Simulation summary

| formula | space group | system | theory | remark | result |
|---|---|---|---|---|---|
| anatase TiO2 | I41/amd | Ni on Ti's site, net spin 0 μB at charge 0 and 1 μB at charge -1 | HSE06 | the same atoms are lower as another defect; such values missed their lab check | photoluminescence linewidth at 0 K for recombination of a conduction-band electron with the defect in charge state 0 0.61 eV |
| monoclinic HfO$_{2}$ | - | H–vacancy complex (H$_{\mathrm{i}}$–V$_{\mathrm{O}}$), on the O site with 4 Hf neighbours at a mean 2.20 Å, net spin 1 μB at charge 0 and 0 μB at charge -1, in a metastable form at charge 0 | DD-r2SCAN | one charge is never the lowest (negative U); one vibration describes it poorly; the host also self-traps holes; such values missed their lab check | emission linewidth at 0 K for hole capture by the -1 charge state 0.49 eV |
| quartz-type GeO$_{2}$ | - | Ge-site Mg, net spin 1 μB at charge +1 and 0 μB at charge 0 | HSE06 | it has rearranged away from the named sites; the same atoms are lower as another defect; such values missed their lab check | photoluminescence linewidth at 0 K for recombination of a conduction-band electron with the defect in charge state +1 0.59 eV |
| beta-Si$_{3}$N$_{4}$ | - | vacancy–C complex (V$_{\mathrm{N}}$–C$_{\mathrm{Si}}$), on the N site with 3 Si neighbours at a mean 1.74 Å, net spin 0 μB at charge -1 and 1 μB at charge -2, in a metastable form at charge -1 | DD-r2SCAN | such values missed their lab check | photoluminescence linewidth at 0 K for recombination of a conduction-band electron with the defect in charge state -1 0.67 eV; emission linewidth at 0 K for hole capture by the -2 charge state 0.66 eV |
| GaN (gallium nitride) | - | Ga–P complex (Ga$_{\mathrm{i}}$–P$_{\mathrm{N}}$), net spin 0 μB at charge +3 and 1 μB at charge +2, in a metastable form at charge +3 | HISS | one charge is never the lowest (negative U); such values missed their lab check | photoluminescence linewidth at 0 K for recombination of a conduction-band electron with the defect in charge state +3 0.33 eV; emission linewidth at 0 K for hole capture by the +2 charge state 0.37 eV |
| quartz (SiO$_{2}$) | P3$_{2}$21 | H–Sn complex (H$_{\mathrm{i}}$–Sn$_{\mathrm{Si}}$), net spin 0 μB at charge +1 and 1 μB at charge 0 | HSE06 | such values missed their lab check | emission linewidth at 0 K for hole capture by the 0 charge state 0.58 eV |
| 4H-SiC | P6$_{3}$mc | O–N complex (O$_{\mathrm{C}}$–N$_{\mathrm{C}}$), on the hexagonal site of C and the quasi-cubic site of C, net spin 1 μB at charge 0 and 0 μB at charge -1, in a metastable form at charge -1 | HISS | one charge is never the lowest (negative U); such values missed their lab check | emission linewidth at 0 K for hole capture by the -1 charge state 0.49 eV |
| hexagonal La2O3 | P-3m1 | Sb on La's site, net spin 0 μB at charge 0 and 1 μB at charge -1 | HISS | one charge is never the lowest (negative U); the host also self-traps holes; such values missed their lab check | emission linewidth at 0 K for hole capture by the -1 charge state 0.49 eV |
| bixbyite In2O3 | Ia-3 | Ga on In's site next to a vacancy of In, on the In site with 6 O neighbours at a mean 2.19 Å and the In site with 6 O neighbours at a mean 2.19 Å, net spin 1 μB at charge 0 and 0 μB at charge -1 | HSE06 | a lower electronic state was found; the host also self-traps holes; such values missed their lab check | emission linewidth at 0 K for hole capture by the -1 charge state 0.49 eV |
| h-BN | - | N-site C, net spin 1 μB at charge 0 and 0 μB at charge -1 | HSE06 | such values missed their lab check | photoluminescence linewidth at 0 K for recombination of a conduction-band electron with the defect in charge state 0 0.55 eV; emission linewidth at 0 K for hole capture by the -1 charge state 0.55 eV |
| cubic diamond (C) | - | substitutional Ti, net spin 1 μB at charge +1 and 0 μB at charge 0 | HISS | such values missed their lab check | photoluminescence linewidth at 0 K for recombination of a conduction-band electron with the defect in charge state +1 0.38 eV |
| GaP (gallium phosphide) | - | Ga-site Nb, net spin 2 μB at charge 0 and 1 μB at charge -1 | DD-r2SCAN | the spin is unsure; such values missed their lab check | emission linewidth at 0 K for hole capture by the -1 charge state 0.12 eV |
| HfZrO$_{4}$ (hafnium zirconium oxide) | Pc | H–W complex (H$_{\mathrm{i}}$–W$_{\mathrm{Hf}}$), net spin 0 μB at charge +3 and 1 μB at charge +2 | r²SCAN | the pair isn't bound at some charges; the host also self-traps holes; such values missed their lab check | emission linewidth at 0 K for hole capture by the +2 charge state 0.50 eV |
| alpha-Al2O3 | R-3c | W on Al's site, net spin 2 μB at charge -1 and 1 μB at charge -2 | HSE06 | one charge is never the lowest (negative U); a lower state was found; such values missed their lab check | emission linewidth at 0 K for hole capture by the -2 charge state 0.62 eV |
| GaSb (gallium antimonide) | - | Ga-site vanadium, net spin 2 μB at charge 0 and 3 μB at charge -1 | r²SCAN | one charge would lose its carrier to a band; such values missed their lab check | emission linewidth at 0 K for hole capture by the -1 charge state 0.08 eV |
| zinc-blende InP | F-43m | Ta on In's site, net spin 0 μB at charge +2 and 1 μB at charge +1 | HISS | such values missed their lab check | photoluminescence linewidth at 0 K for recombination of a conduction-band electron with the defect in charge state +2 0.16 eV; emission linewidth at 0 K for hole capture by the +1 charge state 0.16 eV |